DFT results

K2HOCl in P21/m, uniaxial strain ∥ [001]: +2%, transverse dimensions constant
functional: DFT-r2SCAN
remark: without LO-TO splitting
highest optical phonon frequency at Γ: 3775 cm^-1

PtAu5 in Cmmm, -1.2% (100) biaxial strain
functional: DFT-PBEsol
remark: without LO-TO splitting
highest optical phonon frequency at Γ: 166 cm^-1